Relaxed structures from a DFT study of the ligand transfer F* + Ga(NMe2)3 → NMe2* + GaF(NMe2)2, which hands NMe2 to a top Ga atom (originally bonded to 5 F) on GaF3(01-12) at its fivefold site

They can include metastable forms and reference structures, such as a clean host or a free molecule. Learned potentials proposed many of the starting structures, and made any amorphous part.

A slab (C6F144Ga49H18N3), relaxed in r2SCAN+rVV10 with the first 56 atoms held:
220
Lattice="14.2072 0 0 0.9766 14.1736 0 0 0 27.5" pbc="T T F"
F 6.819 0.623 6
F 13.922 0.623 6
F 3.511 4.167 6.001
F 10.614 4.166 6
F 7.306 7.71 6
F 14.411 7.71 6
F 3.999 11.253 6
F 11.103 11.253 6
F 2.131 0.551 7.268
F 9.235 0.551 7.268
F 4.355 1.89 7.332
F 11.459 1.89 7.331
F 5.927 4.095 7.269
F 13.031 4.095 7.268
F 1.047 5.433 7.332
F 8.151 5.433 7.331
F 2.62 7.638 7.269
F 9.723 7.638 7.268
F 4.843 8.977 7.332
F 11.947 8.977 7.331
F 6.415 11.182 7.269
F 13.519 11.181 7.269
F 1.536 12.52 7.332
F 8.639 12.52 7.331
Ga 0.254 0.226 7.605
Ga 7.357 0.226 7.605
Ga 4.05 3.77 7.606
Ga 11.153 3.77 7.605
Ga 0.742 7.313 7.606
Ga 7.846 7.313 7.605
Ga 4.538 10.857 7.605
Ga 11.642 10.857 7.605
Ga 3.792 0.278 8.02
Ga 10.896 0.278 8.02
Ga 0.484 3.821 8.02
Ga 7.588 3.821 8.02
Ga 4.28 7.365 8.02
Ga 11.384 7.365 8.02
Ga 0.973 10.908 8.02
Ga 8.076 10.908 8.02
F 7.137 2.047 8.249
F 14.241 2.047 8.249
F 2.252 3.317 8.225
F 9.355 3.317 8.225
F 3.829 5.591 8.25
F 10.933 5.591 8.249
F 6.048 6.86 8.226
F 13.151 6.86 8.225
F 7.626 9.134 8.249
F 14.729 9.134 8.25
F 2.74 10.403 8.225
F 9.844 10.403 8.225
F 4.318 12.678 8.249
F 11.421 12.678 8.249
F 6.536 13.947 8.225
F 13.639 13.947 8.225
F 11.67 3.447 9.458
F 4.528 3.478 9.52
F 1.227 7.031 9.525
F 8.38 6.984 9.453
F 5.062 10.522 9.453
F 12.159 10.541 9.464
F 1.749 14.077 9.464
F 8.857 14.077 9.467
F 3.423 0.856 9.716
F 10.518 0.888 9.706
F 7.242 4.429 9.709
F 14.351 4.43 9.708
F 3.892 7.956 9.704
F 11.02 7.991 9.7
F 7.689 11.519 9.703
F 14.792 11.502 9.707
F 11.903 5.8 10.849
F 6.259 7.97 10.802
F 2.94 11.518 10.84
F 10.036 11.527 10.836
F 5.774 0.859 10.866
F 12.872 0.898 10.864
F 1.027 2.234 10.877
F 8.163 2.231 10.876
F 9.579 4.453 10.898
F 1.491 9.322 10.942
F 8.599 9.333 10.855
F 5.301 12.847 10.889
F 12.392 12.886 10.867
F 2.486 4.417 11.031
F 4.835 5.755 10.957
F 13.375 7.999 10.958
Ga 0.471 0.465 11.218
Ga 7.578 0.469 11.222
Ga 11.378 4.02 11.209
Ga 8.051 7.553 11.196
Ga 4.736 11.078 11.198
Ga 11.838 11.112 11.212
Ga 4.303 3.969 11.344
Ga 0.97 7.546 11.347
Ga 4.521 7.548 11.445
Ga 4.027 0.441 11.485
Ga 11.126 0.486 11.469
Ga 0.711 4.009 11.473
Ga 7.839 4.01 11.476
Ga 11.608 7.58 11.458
Ga 1.187 11.106 11.468
Ga 8.299 11.102 11.466
F 2.214 0.015 11.823
F 9.322 0.051 11.834
F 10.822 2.312 11.836
F 6.083 3.493 11.79
F 13.104 3.568 11.777
F 7.521 5.844 11.832
F 2.751 7.095 11.848
F 9.793 7.148 11.804
F 4.207 9.382 11.813
F 11.291 9.411 11.826
F 6.492 10.66 11.805
F 13.578 10.704 11.833
F 0.891 12.94 11.82
F 8.02 12.928 11.846
F 3.728 2.234 11.869
F 14.596 5.818 11.853
F 0.101 1.09 12.999
F 7.204 1.106 13.003
F 11.134 4.658 13.006
F 7.68 8.216 12.963
F 4.365 11.655 12.993
F 11.425 11.771 12.972
F 4.168 4.404 13.146
F 4.588 0.087 13.246
F 11.66 0.132 13.227
F 12.077 7.234 13.207
F 5.168 7.419 13.185
F 0.758 8.064 13.154
F 1.737 10.832 13.211
F 8.845 10.752 13.224
F 0.963 3.618 13.273
F 8.343 3.678 13.251
F 2.486 0.97 14.407
F 12.042 2.445 14.384
F 8.631 5.994 14.403
F 10.024 8.157 14.44
F 6.713 11.561 14.356
F 13.786 11.767 14.389
F 9.571 1.013 14.461
F 1.432 5.889 14.488
F 3.004 8.293 14.547
F 12.347 9.585 14.482
F 2.017 13.081 14.498
F 9.101 13.068 14.483
Ga 8.233 7.773 14.643
Ga 0.684 0.707 14.687
Ga 7.762 0.703 14.693
F 4.96 2.354 14.708
Ga 11.607 4.22 14.716
F 6.322 4.587 14.737
Ga 4.907 11.296 14.69
Ga 11.998 11.384 14.661
F 4.001 6.003 14.906
F 2.752 3.49 15.025
Ga 1.208 7.738 15.022
Ga 4.726 7.702 15.024
F 5.317 9.511 14.975
Ga 1.357 11.343 15.044
Ga 4.281 0.623 15.087
Ga 11.394 0.71 15.059
Ga 1.043 4.16 15.116
Ga 4.502 4.167 15.098
Ga 8.145 4.219 15.107
Ga 11.805 7.787 15.05
Ga 8.503 11.3 15.062
F 13.385 4.506 15.161
F 13.583 7.28 15.21
F 9.977 3.655 15.288
F 0.768 9.577 15.256
F 6.148 0.209 15.431
F 13.237 0.256 15.37
F 11.294 5.918 15.372
F 6.584 7.3 15.366
F 8.075 9.431 15.432
F 3.23 10.909 15.367
F 10.36 10.935 15.402
F 4.828 12.936 15.444
F 7.655 2.37 15.503
F 11.867 13.05 15.457
F 0.554 2.33 15.577
F 3.758 0.909 16.731
F 11.092 1.349 16.655
F 8.22 4.866 16.733
F 11.504 8.287 16.702
F 8.049 11.831 16.66
F 1.021 11.856 16.686
F 1.423 4.715 16.839
F 4.401 7.505 16.836
N 1.615 7.488 16.943
N 4.293 4.555 17.04
H 2.897 9.213 16.975
H 6.042 5.788 17.106
H 14.122 6.246 17.381
H 2.913 2.985 17.484
Ga 2.972 6.066 17.458
H 13.858 7.98 17.605
C 2.095 8.771 17.552
H 1.271 9.479 17.607
H 6.268 4.136 17.679
C 5.579 4.979 17.656
C 14.577 7.169 17.719
H 4.596 2.627 17.864
C 3.835 3.404 17.866
H 2.449 8.569 18.564
H 5.396 5.297 18.684
H 0.638 7.081 18.772
H 3.692 3.751 18.89
N 2.982 6.147 19.3
H 4.555 7.538 19.408
H 1.421 4.756 19.53
C 2.099 5.363 20.133
C 3.902 6.959 20.062
H 4.544 6.348 20.717
H 3.369 7.67 20.714
H 2.656 4.681 20.795
H 1.482 6.003 20.784

A slab (C6F144Ga49H18N3), relaxed in r2SCAN+rVV10 with the first 56 atoms held:
220
Lattice="14.2072 0 0 0.9766 14.1736 0 0 0 27.5" pbc="T T F"
F 6.819 0.623 6
F 13.922 0.623 6
F 3.511 4.167 6.001
F 10.614 4.166 6
F 7.306 7.71 6
F 14.411 7.71 6
F 3.999 11.253 6
F 11.103 11.253 6
F 2.131 0.551 7.268
F 9.235 0.551 7.268
F 4.355 1.89 7.332
F 11.459 1.89 7.331
F 5.927 4.095 7.269
F 13.031 4.095 7.268
F 1.047 5.433 7.332
F 8.151 5.433 7.331
F 2.62 7.638 7.269
F 9.723 7.638 7.268
F 4.843 8.977 7.332
F 11.947 8.977 7.331
F 6.415 11.182 7.269
F 13.519 11.181 7.269
F 1.536 12.52 7.332
F 8.639 12.52 7.331
Ga 0.254 0.226 7.605
Ga 7.357 0.226 7.605
Ga 4.05 3.77 7.606
Ga 11.153 3.77 7.605
Ga 0.742 7.313 7.606
Ga 7.846 7.313 7.605
Ga 4.538 10.857 7.605
Ga 11.642 10.857 7.605
Ga 3.792 0.278 8.02
Ga 10.896 0.278 8.02
Ga 0.484 3.821 8.02
Ga 7.588 3.821 8.02
Ga 4.28 7.365 8.02
Ga 11.384 7.365 8.02
Ga 0.973 10.908 8.02
Ga 8.076 10.908 8.02
F 7.137 2.047 8.249
F 14.241 2.047 8.249
F 2.252 3.317 8.225
F 9.355 3.317 8.225
F 3.829 5.591 8.25
F 10.933 5.591 8.249
F 6.048 6.86 8.226
F 13.151 6.86 8.225
F 7.626 9.134 8.249
F 14.729 9.134 8.25
F 2.74 10.403 8.225
F 9.844 10.403 8.225
F 4.318 12.678 8.249
F 11.421 12.678 8.249
F 6.536 13.947 8.225
F 13.639 13.947 8.225
F 8.386 6.981 9.448
F 11.673 3.441 9.458
F 4.522 3.486 9.534
F 1.219 7.025 9.528
F 5.071 10.531 9.451
F 12.163 10.537 9.465
F 1.752 14.066 9.459
F 8.856 14.083 9.469
F 3.423 0.877 9.712
F 10.518 0.886 9.706
F 7.231 4.421 9.712
F 14.329 4.436 9.702
F 3.885 7.975 9.692
F 11.025 7.993 9.699
F 7.7 11.522 9.705
F 14.796 11.49 9.714
F 11.902 5.789 10.843
F 6.265 7.981 10.784
F 8.605 9.342 10.848
F 2.941 11.513 10.831
F 5.777 0.885 10.866
F 12.873 0.886 10.859
F 1.01 2.227 10.853
F 8.148 2.241 10.888
F 9.57 4.442 10.889
F 4.829 5.76 10.924
F 10.049 11.53 10.851
F 5.306 12.875 10.862
F 12.398 12.878 10.863
F 2.478 4.424 11.012
F 13.381 7.988 10.965
F 1.493 9.31 10.951
Ga 0.472 0.453 11.209
Ga 7.577 0.473 11.223
Ga 11.37 4.013 11.204
Ga 8.054 7.56 11.185
Ga 4.745 11.1 11.192
Ga 11.851 11.103 11.215
Ga 0.705 4.001 11.447
Ga 4.29 4.002 11.37
Ga 0.973 7.533 11.36
Ga 4.522 7.559 11.422
Ga 4.031 0.467 11.479
Ga 11.127 0.477 11.467
Ga 7.827 4.019 11.484
Ga 11.612 7.57 11.453
Ga 1.202 11.091 11.479
Ga 8.308 11.108 11.471
F 2.219 0.034 11.819
F 9.323 0.052 11.833
F 10.828 2.304 11.834
F 6.062 3.534 11.836
F 13.101 3.577 11.799
F 7.528 5.852 11.832
F 2.754 7.085 11.823
F 9.798 7.144 11.793
F 4.22 9.393 11.8
F 11.303 9.402 11.83
F 6.498 10.693 11.817
F 13.592 10.7 11.845
F 0.909 12.924 11.83
F 8.021 12.937 11.846
F 3.727 2.266 11.885
F 14.601 5.799 11.871
F 7.707 8.217 12.943
F 4.367 11.754 12.949
F 0.096 1.063 12.99
F 7.211 1.104 13.007
F 11.081 4.648 12.995
F 11.471 11.76 12.98
F 5.148 7.292 13.133
F 4.594 0.145 13.243
F 11.663 0.118 13.223
F 1.05 3.558 13.22
F 4.108 4.489 13.194
F 12.087 7.192 13.194
F 0.775 8.019 13.172
F 1.755 10.785 13.226
F 8.854 10.766 13.228
F 8.329 3.689 13.263
F 5.413 9.565 14.345
F 2.471 0.984 14.41
F 12.006 2.429 14.389
F 10.064 8.154 14.418
F 12.406 9.55 14.447
F 6.774 11.677 14.434
F 9.577 1.015 14.469
F 8.693 5.972 14.455
F 2.99 8.262 14.503
F 13.851 11.705 14.479
F 2.057 13.022 14.496
F 9.134 13.071 14.507
F 1.501 5.812 14.553
Ga 8.28 7.771 14.619
Ga 4.962 11.328 14.619
Ga 0.683 0.633 14.666
Ga 7.766 0.697 14.698
Ga 11.565 4.207 14.694
Ga 12.052 11.348 14.661
F 4.921 2.412 14.774
F 6.296 4.598 14.755
Ga 4.802 7.853 14.929
Ga 0.996 4.07 15.041
F 13.377 4.502 14.979
Ga 11.847 7.767 15.026
Ga 4.273 0.654 15.094
Ga 11.393 0.683 15.06
F 2.739 3.51 15.126
Ga 8.116 4.219 15.121
Ga 4.473 4.259 15.133
F 4.102 6.135 15.128
Ga 1.265 7.673 15.053
Ga 1.453 11.263 15.076
Ga 8.554 11.295 15.087
F 13.625 7.24 15.167
F 9.953 3.668 15.331
F 6.642 7.278 15.26
F 0.847 9.506 15.347
F 3.341 10.82 15.348
F 6.138 0.223 15.426
F 13.237 0.197 15.353
F 11.327 5.901 15.388
F 8.096 9.436 15.408
F 10.414 10.89 15.38
F 4.791 12.96 15.388
F 11.885 13.022 15.444
F 0.496 2.278 15.515
F 7.647 2.362 15.495
F 4.776 8.34 16.629
F 3.738 0.889 16.745
F 11.112 1.32 16.661
F 11.548 8.284 16.673
F 1.187 11.796 16.723
F 8.195 11.81 16.714
F 8.107 4.787 16.78
F 1.174 4.498 16.865
N 1.555 7.309 17.014
N 4.2 4.6 17.109
H 5.52 6.287 17.201
H 13.913 6.226 17.285
H 3.034 8.841 17.273
H 13.802 7.973 17.524
H 3.166 2.804 17.602
Ga 2.55 5.664 17.599
H 6.251 4.741 17.655
C 5.348 5.344 17.71
C 14.426 7.095 17.681
C 2.105 8.515 17.721
H 1.371 9.318 17.683
H 4.917 2.724 17.786
C 4.042 3.361 17.916
H 14.598 6.96 18.75
H 5.134 5.543 18.761
H 2.272 8.259 18.769
H 3.955 3.626 18.971
H 0.846 4.098 19.282
N 2.33 5.586 19.425
H 3.816 6.994 19.932
C 1.504 4.556 20.021
C 3.219 6.2 20.386
H 2.099 3.752 20.482
H 0.87 4.982 20.812
H 3.916 5.479 20.845
H 2.644 6.652 21.207

A slab (C6F144Ga49H18N3), relaxed in r2SCAN+rVV10 with the first 56 atoms held:
220
Lattice="14.2072 0 0 0.9766 14.1736 0 0 0 27.5" pbc="T T F"
F 6.819 0.623 6
F 13.922 0.623 6
F 3.511 4.167 6.001
F 10.614 4.166 6
F 7.306 7.71 6
F 14.411 7.71 6
F 3.999 11.253 6
F 11.103 11.253 6
F 2.131 0.551 7.268
F 9.235 0.551 7.268
F 4.355 1.89 7.332
F 11.459 1.89 7.331
F 5.927 4.095 7.269
F 13.031 4.095 7.268
F 1.047 5.433 7.332
F 8.151 5.433 7.331
F 2.62 7.638 7.269
F 9.723 7.638 7.268
F 4.843 8.977 7.332
F 11.947 8.977 7.331
F 6.415 11.182 7.269
F 13.519 11.181 7.269
F 1.536 12.52 7.332
F 8.639 12.52 7.331
Ga 0.254 0.226 7.605
Ga 7.357 0.226 7.605
Ga 4.05 3.77 7.606
Ga 11.153 3.77 7.605
Ga 0.742 7.313 7.606
Ga 7.846 7.313 7.605
Ga 4.538 10.857 7.605
Ga 11.642 10.857 7.605
Ga 3.792 0.278 8.02
Ga 10.896 0.278 8.02
Ga 0.484 3.821 8.02
Ga 7.588 3.821 8.02
Ga 4.28 7.365 8.02
Ga 11.384 7.365 8.02
Ga 0.973 10.908 8.02
Ga 8.076 10.908 8.02
F 7.137 2.047 8.249
F 14.241 2.047 8.249
F 2.252 3.317 8.225
F 9.355 3.317 8.225
F 3.829 5.591 8.25
F 10.933 5.591 8.249
F 6.048 6.86 8.226
F 13.151 6.86 8.225
F 7.626 9.134 8.249
F 14.729 9.134 8.25
F 2.74 10.403 8.225
F 9.844 10.403 8.225
F 4.318 12.678 8.249
F 11.421 12.678 8.249
F 6.536 13.947 8.225
F 13.639 13.947 8.225
F 11.67 3.446 9.458
F 4.528 3.478 9.52
F 1.226 7.031 9.525
F 8.379 6.983 9.452
F 5.062 10.523 9.453
F 12.16 10.54 9.463
F 1.749 14.078 9.463
F 8.857 14.076 9.467
F 3.423 0.855 9.716
F 10.518 0.889 9.706
F 7.242 4.427 9.709
F 14.35 4.43 9.708
F 3.891 7.955 9.704
F 11.018 7.992 9.699
F 7.688 11.517 9.704
F 14.793 11.502 9.707
F 11.902 5.799 10.846
F 6.257 7.969 10.8
F 2.94 11.52 10.842
F 10.035 11.525 10.836
F 5.775 0.858 10.866
F 12.873 0.897 10.863
F 1.027 2.234 10.876
F 8.163 2.23 10.877
F 9.579 4.451 10.898
F 1.49 9.322 10.943
F 8.597 9.331 10.857
F 5.302 12.847 10.891
F 12.392 12.885 10.864
F 2.486 4.419 11.03
F 4.834 5.756 10.958
F 13.374 7.999 10.956
Ga 0.472 0.465 11.218
Ga 7.579 0.467 11.222
Ga 11.378 4.019 11.209
Ga 8.049 7.551 11.196
Ga 4.736 11.079 11.199
Ga 11.838 11.111 11.21
Ga 4.303 3.97 11.345
Ga 0.968 7.547 11.348
Ga 4.519 7.549 11.445
Ga 4.028 0.442 11.486
Ga 11.126 0.485 11.469
Ga 0.712 4.01 11.472
Ga 7.838 4.009 11.477
Ga 11.606 7.578 11.456
Ga 1.187 11.106 11.47
Ga 8.299 11.1 11.467
F 2.214 0.015 11.824
F 9.323 0.05 11.833
F 10.823 2.311 11.836
F 6.082 3.492 11.79
F 13.105 3.569 11.778
F 7.521 5.841 11.834
F 2.748 7.096 11.848
F 9.791 7.145 11.8
F 4.205 9.383 11.81
F 11.29 9.41 11.824
F 6.491 10.661 11.807
F 13.578 10.703 11.832
F 0.89 12.94 11.821
F 8.021 12.926 11.847
F 3.727 2.235 11.867
F 14.595 5.818 11.853
F 0.102 1.092 12.998
F 7.206 1.102 13.004
F 11.132 4.657 13.006
F 7.674 8.211 12.962
F 4.37 11.654 12.996
F 11.424 11.773 12.968
F 4.166 4.402 13.147
F 4.588 0.092 13.247
F 11.661 0.132 13.227
F 12.078 7.229 13.203
F 5.162 7.425 13.185
F 0.752 8.064 13.155
F 8.841 10.748 13.227
F 1.741 10.832 13.212
F 0.969 3.62 13.272
F 8.343 3.676 13.253
F 2.486 0.975 14.409
F 12.04 2.445 14.389
F 8.629 5.988 14.419
F 10.017 8.152 14.414
F 6.716 11.559 14.378
F 13.79 11.769 14.381
F 9.571 1.007 14.462
F 1.425 5.892 14.493
F 2.995 8.296 14.55
F 12.353 9.585 14.463
F 2.022 13.082 14.492
F 9.1 13.06 14.49
Ga 8.228 7.767 14.641
Ga 0.685 0.707 14.685
Ga 7.763 0.695 14.694
F 4.962 2.359 14.713
Ga 11.605 4.223 14.716
F 6.322 4.588 14.737
Ga 4.907 11.297 14.695
Ga 12.004 11.382 14.655
F 3.997 6.005 14.901
F 2.753 3.493 15.03
Ga 1.199 7.741 15.025
Ga 4.717 7.704 15.024
Ga 11.794 7.794 15.041
F 5.313 9.511 14.978
Ga 1.359 11.347 15.043
Ga 4.281 0.629 15.09
Ga 11.395 0.707 15.06
Ga 1.042 4.16 15.115
Ga 4.503 4.174 15.101
Ga 8.142 4.208 15.11
Ga 8.51 11.289 15.069
F 13.385 4.508 15.156
F 13.572 7.29 15.214
F 9.977 3.656 15.291
F 0.767 9.582 15.259
F 6.147 0.204 15.433
F 13.239 0.254 15.367
F 11.294 5.921 15.373
F 6.575 7.298 15.362
F 8.075 9.419 15.438
F 3.23 10.911 15.374
F 10.368 10.924 15.393
F 4.826 12.941 15.439
F 7.655 2.361 15.501
F 11.869 13.045 15.454
F 0.55 2.331 15.572
F 3.76 0.914 16.735
F 11.095 1.335 16.659
F 8.208 4.832 16.745
F 11.47 8.316 16.681
F 8.086 11.804 16.68
F 1.016 11.87 16.681
F 1.419 4.711 16.841
F 4.383 7.512 16.835
N 1.597 7.485 16.948
N 4.296 4.571 17.042
H 2.879 9.208 16.995
H 6.032 5.825 17.101
H 14.107 6.236 17.375
H 2.934 2.986 17.491
Ga 2.957 6.067 17.463
H 13.835 7.968 17.601
C 2.071 8.767 17.564
H 1.246 9.476 17.612
H 6.273 4.181 17.69
C 5.576 5.016 17.657
C 14.557 7.16 17.716
H 4.622 2.647 17.867
C 3.852 3.416 17.87
H 2.414 8.562 18.579
H 5.386 5.341 18.682
H 0.614 7.071 18.771
H 3.707 3.761 18.895
N 2.946 6.147 19.306
H 4.51 7.547 19.44
H 1.392 4.746 19.516
C 2.076 5.337 20.127
C 3.867 6.944 20.083
H 4.52 6.322 20.717
H 2.64 4.637 20.764
H 1.466 5.958 20.801
H 3.333 7.631 20.758

A slab (C2F143Ga48H6N), relaxed in r2SCAN+rVV10 with the first 56 atoms held:
200
Lattice="14.2072 0 0 0.9766 14.1736 0 0 0 27.5" pbc="T T F"
F 6.819 0.623 6
F 13.922 0.623 6
F 3.511 4.167 6.001
F 10.614 4.166 6
F 7.306 7.71 6
F 14.411 7.71 6
F 3.999 11.253 6
F 11.103 11.253 6
F 2.131 0.551 7.268
F 9.235 0.551 7.268
F 4.355 1.89 7.332
F 11.459 1.89 7.331
F 5.927 4.095 7.269
F 13.031 4.095 7.268
F 1.047 5.433 7.332
F 8.151 5.433 7.331
F 2.62 7.638 7.269
F 9.723 7.638 7.268
F 4.843 8.977 7.332
F 11.947 8.977 7.331
F 6.415 11.182 7.269
F 13.519 11.181 7.269
F 1.536 12.52 7.332
F 8.639 12.52 7.331
Ga 0.254 0.226 7.605
Ga 7.357 0.226 7.605
Ga 4.05 3.77 7.606
Ga 11.153 3.77 7.605
Ga 0.742 7.313 7.606
Ga 7.846 7.313 7.605
Ga 4.538 10.857 7.605
Ga 11.642 10.857 7.605
Ga 3.792 0.278 8.02
Ga 10.896 0.278 8.02
Ga 0.484 3.821 8.02
Ga 7.588 3.821 8.02
Ga 4.28 7.365 8.02
Ga 11.384 7.365 8.02
Ga 0.973 10.908 8.02
Ga 8.076 10.908 8.02
F 7.137 2.047 8.249
F 14.241 2.047 8.249
F 2.252 3.317 8.225
F 9.355 3.317 8.225
F 3.829 5.591 8.25
F 10.933 5.591 8.249
F 6.048 6.86 8.226
F 13.151 6.86 8.225
F 7.626 9.134 8.249
F 14.729 9.134 8.25
F 2.74 10.403 8.225
F 9.844 10.403 8.225
F 4.318 12.678 8.249
F 11.421 12.678 8.249
F 6.536 13.947 8.225
F 13.639 13.947 8.225
F 4.571 3.443 9.466
F 11.681 3.443 9.46
F 1.225 7.026 9.52
F 8.374 6.986 9.458
F 5.064 10.529 9.461
F 12.162 10.534 9.463
F 1.756 14.077 9.461
F 8.856 14.075 9.464
F 3.42 0.879 9.71
F 10.516 0.882 9.707
F 7.214 4.425 9.708
F 14.337 4.399 9.725
F 3.916 7.966 9.709
F 11.026 7.982 9.705
F 7.696 11.514 9.707
F 14.795 11.505 9.706
F 9.568 4.429 10.846
F 2.949 11.513 10.835
F 10.045 11.522 10.847
F 5.771 0.881 10.856
F 12.87 0.89 10.851
F 1.024 2.24 10.895
F 8.119 2.24 10.867
F 2.467 4.415 10.889
F 4.839 5.775 10.87
F 11.912 5.79 10.855
F 6.263 7.973 10.854
F 1.499 9.319 10.931
F 8.602 9.332 10.861
F 5.297 12.867 10.869
F 12.395 12.876 10.865
F 13.381 7.989 10.967
Ga 0.469 0.467 11.209
Ga 7.573 0.466 11.215
Ga 4.274 4.006 11.218
Ga 11.377 4.013 11.206
Ga 8.063 7.553 11.204
Ga 4.747 11.09 11.21
Ga 11.849 11.101 11.212
Ga 0.977 7.544 11.342
Ga 4.027 0.465 11.476
Ga 11.128 0.476 11.472
Ga 0.725 4.007 11.52
Ga 7.829 4.015 11.471
Ga 4.525 7.55 11.474
Ga 11.616 7.566 11.464
Ga 1.201 11.102 11.463
Ga 8.306 11.103 11.472
F 2.218 0.044 11.822
F 9.319 0.056 11.827
F 3.746 2.293 11.845
F 10.835 2.303 11.83
F 6.024 3.586 11.824
F 13.113 3.59 11.839
F 7.534 5.843 11.837
F 2.751 7.085 11.825
F 9.803 7.143 11.811
F 4.228 9.38 11.84
F 11.306 9.398 11.832
F 6.499 10.681 11.822
F 13.595 10.696 11.831
F 0.907 12.936 11.82
F 8.017 12.931 11.84
F 0.416 5.817 11.876
F 0.092 1.097 12.976
F 7.21 1.102 12.987
F 3.92 4.641 12.99
F 10.991 4.646 12.972
F 7.707 8.195 12.974
F 4.383 11.727 12.98
F 11.456 11.745 12.975
F 0.784 8.077 13.149
F 4.583 0.109 13.225
F 11.651 0.116 13.226
F 8.378 3.664 13.223
F 5.054 7.218 13.239
F 12.07 7.202 13.216
F 1.781 10.82 13.198
F 8.842 10.756 13.229
F 1.237 3.67 13.297
F 2.498 1.015 14.408
F 11.945 2.417 14.443
F 6.3 4.563 14.429
F 8.708 5.972 14.443
F 6.75 11.65 14.443
F 13.834 11.733 14.396
F 9.578 1.007 14.483
F 4.909 2.414 14.457
F 13.356 4.533 14.526
F 10.073 8.151 14.515
F 5.353 9.519 14.497
F 12.412 9.541 14.482
F 2.072 13.071 14.459
F 9.125 13.061 14.479
F 1.62 5.948 14.583
Ga 0.688 0.682 14.652
Ga 7.773 0.689 14.677
Ga 4.505 4.214 14.666
Ga 11.561 4.222 14.653
Ga 8.283 7.765 14.652
F 3.029 8.148 14.666
Ga 4.946 11.315 14.669
Ga 12.046 11.34 14.655
Ga 1.222 7.74 15.019
Ga 1.428 11.342 15.025
Ga 4.282 0.67 15.073
Ga 11.394 0.664 15.087
Ga 8.093 4.217 15.073
Ga 4.827 7.732 15.102
Ga 11.86 7.75 15.065
Ga 8.545 11.294 15.085
Ga 1.004 4.206 15.19
F 13.635 7.193 15.171
F 13.24 0.195 15.33
F 6.67 7.242 15.319
F 0.843 9.576 15.253
F 6.135 0.233 15.383
F 7.62 2.37 15.429
F 2.904 3.719 15.387
F 9.931 3.747 15.368
F 11.36 5.892 15.433
F 8.081 9.438 15.417
F 3.298 10.87 15.372
F 10.403 10.878 15.371
F 4.799 12.99 15.429
F 0.536 2.288 15.475
F 4.353 5.886 15.456
F 11.883 12.998 15.45
F 3.915 1.221 16.685
F 11.092 1.242 16.704
H 0.718 4.516 16.661
F 7.744 4.797 16.679
F 11.687 8.241 16.739
F 8.186 11.839 16.7
F 1.107 11.853 16.672
F 4.764 8.251 16.778
N 1.248 7.739 17.068
H 14.024 6.291 17.238
H 3.041 8.764 17.446
H 1.562 9.74 17.576
C 14.657 7.012 17.735
C 2.01 8.769 17.786
H 14.59 7.113 18.816
H 1.971 8.574 18.857

A molecule (C4FGaH12N2), relaxed in r2SCAN+rVV10:
20
C4FGaH12N2
F -1.406 1.03 -1.897
Ga -0.446 0.326 -0.602
N -1.342 -0.903 0.349
C -0.855 -1.569 1.535
C -2.645 -1.367 -0.081
H 0.096 -1.15 1.861
H -0.712 -2.646 1.368
H -1.566 -1.459 2.365
H -2.628 -2.439 -0.321
H -2.969 -0.823 -0.967
H -3.394 -1.216 0.707
N 1.213 1 -0.511
C 2.259 0.549 0.377
C 1.604 2.122 -1.341
H 2.545 1.328 1.099
H 3.162 0.278 -0.186
H 1.947 -0.331 0.939
H 1.884 2.991 -0.73
H 0.784 2.414 -1.997
H 2.469 1.865 -1.967
